Formula	Space group	Case	Method	Remark	Result
tungsten	Im-3m	ordered alloy formed by replacing 1 out of every 16 W atoms with Ti, charge-neutral W15Ti cell with Pm-3m symmetry, uniaxial tensile loading along [100], all other stress components relaxed to zero	r2SCAN meta-GGA	-	elastic strain energy per atom under a tensile strain of 1% 2.1 meV atom⁻¹; elastic strain energy per atom under a tensile strain of 2.5% 12.7 meV atom⁻¹; elastic strain energy per atom under a tensile strain of 5% 47.4 meV atom⁻¹; elastic strain energy per atom under a tensile strain of 7.5% 98.4 meV atom⁻¹; elastic strain energy per atom under a tensile strain of 10% 160.6 meV atom⁻¹; elastic strain energy per atom under a tensile strain of 12.5% 230.5 meV atom⁻¹
α-cristobalite SiO2(101) with 4.9 Q³ silanols/nm²	-	C atom (in C4H12NO3Si; bonded to 3 H and Si) of the adsorbed product of the step O-SiMe2(NMe2)* + O3 → O-SiMe(NMe2)(OOOMe)* (earlier: SiMe2(NMe2)2 binds at O-H and loses NMe2 as HNMe2), 0.61 nm⁻² coverage	r2SCAN ΔSCF on r2SCAN+rVV10 geometries	its lab check passed, but had no case like this; the product may have lower forms	C 1s binding energy (referenced to the vacuum level of the adsorbate-free surface, calibrated to one measured line) 289.83 eV
W monomer on Ru(0001) with a quarter of the first-layer atoms replaced by Zn	-	-	r2SCAN+rVV10	this method missed its lab check on metal adatoms; the slab's magnetism may be an artefact; the added element's arrangement is assumed	adatom adsorption energy E_ads (gas-phase atom as zero, negative if bound) -6.849 eV
wurtzite GaN	P63mc	B on Ga's site next to interstitial Ga, charge 0, Cs symmetry, local vibrational mode: the 2nd highest of 4, mostly of atoms other than the defect's B	r2SCAN meta-GGA	-	mode frequency (harmonic) 794 cm⁻¹; harmonic vibrational frequency with one ¹⁴N atom 1.32 Å from the defect's B replaced by ¹⁵N 776 cm⁻¹
alpha-niobium dioxide	I4_1/a	F replacing O, 16f site, 3-fold Nb coordination, ⟨d⟩ = 2.08 Å	r2SCAN with HSE06 band edges	a lower state may be missing; a further charge may be stable; this method missed its lab check	maximum stable charge state, q_max 1 e; q_min (lowest stable charge state) 0.00 e
a-InZnO (In:Zn = 1:2)	-	Zn atom (bonded to 4 O; 3.42 Å from the defect) at interstitial H (charge -1; as H on metal; nearest metals Zn at 1.6 Å, Zn at 1.9 Å, In at 2.2 Å, Zn at 3.0 Å and In at 3.4 Å)	HSE06 on r2SCAN geometries	such values missed their lab check; a learned potential made the glass; usually not the lowest form at this charge	zinc-67 quadrupolar coupling C_Q 18.2 MHz
gaseous Co(CO)(NO)(CNMe)	-	name: carbonyl(methyl isocyanide)(nitrosyl)cobalt	B2GP-PLYP-D3(BJ)//ωB97X-D3(BJ)	not checked against measurements	EA_vert 0.33 eV
individual Y atom on the (111) surface of Au	-	-	r2SCAN+rVV10	-	adatom–surface-atom exchange energy -1.554 eV
aqueous-phase oxidation of the germanium–silicon bond in Ge(OH)3-SiH3 (a model cluster for SiGe) using H2O2 as the oxidant along with HF	-	stepwise oxidation mechanism, with 3 additional explicit waters, etchant as a preformed complex at 1 M	ωB97M-V/SMD//B3LYP-D4	this method missed its lab check; no saddle was found, so a constrained structure stands in for it	Gibbs free energy of TS2 (Ge–Si bond cleavage) relative to the separated reactants at 25 °C 15.1 kJ mol⁻¹
gaseous Mn(OH)(Me-amd)	-	name: (N,N'-dimethylacetamidinato)(hydroxo)manganese	G0W0@ωB97X-D3(BJ)//ωB97X-D3(BJ)	not checked against measurements	vertical ionization energy from occupied level 25 (counted from the HOMO, degenerate levels as one) 17.3 eV; vertical ionization energy from occupied level 26 (counted from the HOMO, degenerate levels as one) 21.2 eV; vertical ionization energy from occupied level 27 (counted from the HOMO, degenerate levels as one) 23.0 eV; vertical ionization energy from occupied level 28 (counted from the HOMO, degenerate levels as one) 23.8 eV; vertical ionization energy from occupied level 29 (counted from the HOMO, degenerate levels as one) 26.5 eV; vertical ionization energy from occupied level 30 (counted from the HOMO, degenerate levels as one) 28.7 eV
reaction SiCl2N(C(CH3)(NCH(CH3)2))(CH(CH3)2)* → iPr-amd* + SiCl2* on Ni/Si-terminated NiSi(010) (axes b < a < c)	-	iPr-amd: N,N'-diisopropylacetamidinate	optB88-vdW//rev-vdW-DF2	the same calculation in rev-vdW-DF2 missed its lab check; the surface itself rearranges	activation energy (Ea) relative to the adsorbed reactant state 0.67 eV
zinc blende AlN with Be on 8.33% of the cation sites and Sn on 8.33% of the cation sites	-	stress-free, one quasi-random Al40Be4Sn4N48 cell	r2SCAN+rVV10	-	Bader charge of Al (average) 2.49 e; Bader charge of Sn (average) 1.99 e; Bader charge of Be (average) 1.73 e; Bader charge of N (average) -2.39 e
pristine Cu(100)	-	C atom (in CO; bonded to O, and to 4 Cu of the surface) of reacted Mo(CO)6 (split into C5MoO5 (on Cu) and CO (on Cu)), 0.99 nm⁻² coverage	r2SCAN+rVV10	other products may be lower	C–O bond length 1.19 angstrom; interatomic distance of the C-Cu bond (adsorbate to substrate) 2.10 angstrom; height h above the top non-H atom of the adsorbate-free slab 1.2 angstrom
a 5-atom Ag cluster on Rh(111)	-	unreacted with the surface	DFT (PBEsol)	the same calculation in r2SCAN+rVV10 missed its lab check	E(heaped or upright) − E(flat-lying) 0.73 eV
reaction MoH2Cp2* → MoHCp2* + H* on Mo(110) precovered with 1.1 (Cp) per nm²	-	surface cell area 1.75 nm²	harmonic transition-state theory on r2SCAN+rVV10//rev-vdW-DF2	the same calculation in rev-vdW-DF2 missed its lab check on clean surfaces' barriers; an adsorbate's ring lies on the surface, and has nearly left its metal; it may split as it lands; may be too fast, as any rise to the separated fragments isn't counted	log10 kf(200 °C) in s⁻¹ 12.0; log10 kf(300 °C) in s⁻¹ 12.2; log10 kf(400 °C) in s⁻¹ 12.4
cadmium-doped c-BN (F-43m) (Cd on 1.56% of B sites, 1.3×10²¹ Cd atoms per cm³)	-	periodically repeated neutral dopants, lattice constants fixed at the undoped r2SCAN values, no SOC	LAK on r2SCAN geometries	not checked against measurements; the valence band edge is ill-defined	computed second-lowest minority-spin impurity band in the forbidden gap, mean energy relative to the valence band edge 0.83 eV; computed bottom of the second-lowest minority-spin impurity band in the gap above the valence band edge 0.74 eV; computed upper band edge of the second-lowest minority-spin defect band in the gap, relative to the valence band top 0.93 eV; filling of the second-lowest minority-spin dopant-induced band in the gap 51 %; Cd site projection of the second-lowest impurity band in the minority-spin gap 21 %; percentage of the second-lowest-energy minority-spin dopant-induced gap band residing on atoms next to cadmium 43 %
β-Si3N4(0001) with 6.0 F and 6.0 NH per nm²	-	band of the Si-F stretch of F bonded to Si (mixed with the antisymmetric Si-N stretch of NH bonded to two Si; motion of the slab's own bonds; 9 modes per cell), cell area 1.5 nm²	DFT (PBEsol)	such values missed their lab check in r2SCAN+rVV10	harmonic freq. (intensity-weighted avg.) 858 cm⁻¹
Al(CH3)3* → Al(CH3)2* + CH3* step on a mixed Al/Sc-terminated Al3Sc(111) slab carrying 4.3 co-adsorbed N(CH3)2 per nm²	-	surface cell area 1.16 nm²	optB88-vdW//rev-vdW-DF2	this method puts whole depositions too far uphill; the surface itself rearranges	reaction energy with each species adsorbed separately -0.02 eV
amorphous Ga-Zn oxide (Ga:Zn = 5:1)	-	Ga atom (bonded to 4 O at 1.80 to 1.90 Å), defect-free, quenched sample 8	r2SCAN with semicore states	such values missed their lab check; a learned potential made the glass	quadrupole interaction constant C_Q of the ⁷¹Ga nucleus -13.4 MHz
amorphous In-Ga-Zn oxide (In:Ga:Zn = 2:3:1)	-	O atom (of a hydroxyl; neighbours Zn at 2.01 Å (which has 5 O), Ga at 2.16 Å (5 O), In at 2.31 Å (5 O); H at 0.967 Å; 0.97 Å from the defect) at interstitial H (charge -1; as a hydroxyl; nearest metals Zn at 2.4 Å, In at 2.5 Å, In at 2.5 Å, Ga at 2.7 Å and Ga at 2.7 Å)	r2SCAN ΔSCF	a learned potential made the glass; metals trap two of the electrons, and in HSE06 such forms are almost never as stable as charge +1; without the cell's charged background, about 0.2 eV higher per unit of positive charge	O 1s core-level binding energy shift relative to the O average in the defect-free film 1.03 eV
α-Al2O3(1-102) covered by 4.1 terminal OH and 4.1 bridging OH groups per nm²	-	etch step *Al + *OH + HF(g) + H2O(g) → *Al-F + H2O(g) + H2O(g) (HF turning OH into H2O, with H2O as the proton's relay), 1.22 nm² surface cell	r2SCAN+rVV10	not checked against measurements	coadsorption energy E_coads of both reactant molecules (negative = bound) -2.85 eV; E(separated products) − E(separated reactants) -0.56 eV; E(adsorbed products) − E(separated reactants) -4.43 eV; total desorption energy of the two gaseous products 3.87 eV
gaseous NbF4(NCO)	-	name: tetrafluoro(isocyanato)niobium	binary-encounter-Bethe (BEB) theory on G0W0 levels//ωB97X-D3(BJ)	not checked against measurements	total ionization cross section at an incident electron energy of 15 eV 0.277 Å²; total ionization cross section at an incident electron energy of 20 eV 2.15 Å²; total ionization cross section at an incident electron energy of 30 eV 6.09 Å²; total ionization cross section at an incident electron energy of 50 eV 10.2 Å²; total ionization cross section at an incident electron energy of 70 eV 12.0 Å²; total ionization cross section at an incident electron energy of 100 eV 12.8 Å²
bare monoclinic ZrO2(-111)	-	W atom (in Cl5W; bonded to 5 Cl, and to O of the surface) of reacted WCl6 (split into Cl5W (on O and Zr) and Cl (on Zr)), coverage 0.75 per nm²	HSE06 ΔSCF on r2SCAN+rVV10 geometries	not checked against measurements; other products may be lower; less sure, as electrons probably drifted into a level that the hole pulls down; less sure for a transition metal in a compound	XPS chemical shift of W 4f7/2 vs. W bonded to 6 Cl in WCl6(g) -1.71 eV
reaction CoCp(CO)2* → Co(cyclo[CCHCHCHCH])(CO)2* + H* on Si-terminated CoSi2(111) precovered with 6.1 Co per nm²	-	surface cell area 1.49 nm²	harmonic transition-state theory on rev-vdW-DF2	this method missed its lab check on clean surfaces' barriers; may be too fast, as any rise to the separated fragments isn't counted	log10 of the fraction of gas-phase collisions with the surface that lead to reaction at 300 °C 0.0
wurtzite Ga0.67Sc0.33N(0001) capacitor with short-circuited W(110) electrodes	-	8 cation planes, ordered alloy with the minority cation along zigzag chains, strained bcc W electrodes (film lattice), single ferroelectric domain	PBEsol on r2SCAN+rVV10 geometries	the same calculation in HSE06 missed its lab check; an interface reacted	EC − EF at the interface that the polarisation points away from 0.90 eV; n-type SBH (polarization into the interface) 1.53 eV; Φp (P pointing away from the interface) 2.13 eV; Schottky barrier for holes ΦBp (P toward the contact) 1.51 eV
monoclinic hafnia	P2_1/c	C–Y defect pair (C_{O}–Y_{Hf}), charge +2, spin 1/2, on the O site with 3 Hf at a mean 2.08 Å, about C1 symmetry, nucleus: Hf with 6 O at 2.06 to 2.22 Å and 1 C at 2.30 Å, 2.3 Å from the atom with the most spin	PBEsol on HSE06 geometries	-	N↑ − N↓ in the atom's Voronoi cell 0.098 electrons
nitrogen vacancy (V_N) in the vicinity of the Al2SiO5/GaN(0001) interface	-	6.2 Å into the GaN from interface 2, the N face, (000-1), of GaN against Al2SiO5, total charge +2, reaction: H in the N vacancy → the vacancy + H on a nearby anion	r2SCAN + transition-state theory with a kT/h prefactor	one path at one site in one model; the products have a lower arrangement; not checked against measurements	log10 k_−1 (k_−1 in s⁻¹, reverse step, ZPE-corrected) at 125 °C 4.7; log10 k_−1 (k_−1 in s⁻¹, reverse step, ZPE-corrected) at 400 °C 8.3
Au interstitial in a-InGaZnO4	-	charge state q = +2, electron chemical potential at midgap, average over the cells' most stable sites	DD-PBE0 on r2SCAN geometries	not checked against measurements; a learned potential made the glass; charge or spin leaves the guest in some cells; an electronic state is unsure	insertion energy relative to an isolated Au atom -1.88 eV
the gas-phase reaction W(CO)5(PF3) → W(CO)5 + PF3	-	-	PBE0-D3(BJ)	this method missed its lab check	entropy of reaction, ΔS_rxn (T = 298 K, P = 1 bar) 170 J/(mol K)
orthorhombic (Pca2_1) HfO2(001) ferroelectric capacitor with Cr(110) electrodes at zero bias	-	t = 8 cation planes, Cr (bcc) strained to film, abrupt, single-domain, P relative to Fm-3m fluorite	r2SCAN+rVV10	not checked against measurements; the electrode is strained by up to 5.4%	zero-field out-of-plane polarisation of the structure at the film centre, referenced to the cubic fluorite phase 55.7 μC cm⁻²; out-of-plane lattice strain in the center of the film relative to bulk under the same in-plane strain -0.1 %
p(2×2) asymmetric-dimer phase of clean Si0.5Ge0.5(100)	-	C atom (bonded to F and 2 C; one of 2 alike) of intact adsorbed hexafluorobutadiene, 0.82 nm⁻² coverage	r2SCAN on r2SCAN+rVV10 geometries	one random arrangement of the alloy; less sure, as electrons probably drifted into a level that the hole pulls down	Bader charge on C in the core-hole state, including the charge of the hole -0.45 e; adsorbate's uptake of Bader electrons in response to core ionisation (overstates the charge transfer) 0.35
interstitial fluorine at the commensurate Ti(0001)/RuAl(110) interface	-	one solute per 1.26 nm² of interface, lattice-matched at 10:18 surface cells with a 5.3° twist, mismatch strain of -2.2% and -4.2% taken up by Ti	r2SCAN meta-GGA	this method missed its lab check; an idealized interface, with no sites tried inside the Ti; a lower, rearranged form isn't counted; the conductor would break within itself first	effect of solute on work of separation, per solute atom, Rice-Wang (positive = cohesion-enhancing, negative = embrittling), RuAl-side fracture surface carrying the solute -0.43 eV; change in work of separation per unit area, solute on the RuAl fracture surface -0.05 J m⁻²